SrSi4O9 (C2) was studied in DFT (PBEsol) (remark: without LO-TO splitting), where its top zone-centre optical mode equals 1014 cm-1. Within MS-PBEl, hexagonal Mo2PtSe2Te4 (No. 187) (under biaxial strain of -1% in the (0001) plane) is found to have an electronic density of states near the Fermi level (within about 0.2 eV) of 0.357 states/eV per atom. cubic PbCaK2Cl6 (No. 225) was studied in DFT (PBEsol), where its calculated band gap equals 4.0 eV. Within LDA+U, monoclinic CrCuBaF6 (No. 5) is found to have a magnetization M of 0.3 μB per atom. Within rVV10, triclinic C12H16Cl2AgN4O2 (No. 2) (remark: doubtful: a missing or small moment may come from starting with too little spin, or none) is found to have a ΔE_f of -0.2 eV/atom. Within DFT-LDA, monoclinic AlGaZn2 (No. 12) (remark: doubtful: it includes the strain energy of another functional's geometry) is found to have a ΔE_f of 0.0 eV/atom. Within r²SCAN+SOC, monoclinic Pd8Si2Bi (No. 12) (remark: doubtful: it includes the strain energy of another functional's geometry) is found to have a ΔE_f of -0.5 eV/atom. Within PET-OMat-S (machine-learned potential), tetragonal Al3Ir2Nb (No. 123) is found to have a Voigt–Reuss–Hill shear modulus of 99.88 GPa, a VRH Young's modulus of 254.6 GPa, a C11 of 344.7 GPa, a C12 of 99.41 GPa, a C13 of 136.9 GPa and a C33 of 260.8 GPa. Within HSE06 hybrid DFT, tetragonal SnGdO (No. 129) is found to have a magnetization M of 2.3 μB per atom. tetragonal Au2SiSTe2 (No. 107) was studied in PET-OMat-S (machine-learned potential), where its B_0 equals 57 GPa. Within EAM (force field), rhombohedral MoTa7 (No. 166) (uniaxial strain ε = +2.4% along [1-100]) is found to have an atomic volume of 18 Å³/atom. tetragonal Ni2PdPtMn2 (No. 123) (at p = 2 GPa) was studied in DFT-LDA, where its magnetization M equals 1.3 μB per atom. GeTeS4 (P2/m) was studied in DFT-LDA (remark: doubtful: it includes the strain energy of another functional's geometry), where its ΔE_f equals -0.2 eV/atom. Within GW (G0W0 from r²SCAN), cubic AuScSr2O6 (No. 225) is found to have a calculated minimum vertical band gap of 3.560 eV. Within PET-OMat-S (machine-learned potential), CaC2-type YC2 (uniaxial strain ε = -2% along [110]) is found to have an energy relative to the unstrained structure of 3.442 meV/atom and a longitudinal stress in uniaxial tension (+) or compression (−) of -4.097 GPa. Within r²SCAN+rVV10, tetragonal Cr2La3N6 (No. 139) (spin-polarized, FM) is found to have an electronic density of states near the Fermi level (within about 0.4 eV) of 0.453 states/eV per atom, a degree of spin polarisation around E_F of 85.19 % and a largest atomic spin magnetic moment of 1.615 μB.